{"compound": "Ag5PbF8 (silver lead fluoride)", "space_group": "I-4", "method": "r2SCAN", "volume per atom [Å^3/atom]": 14}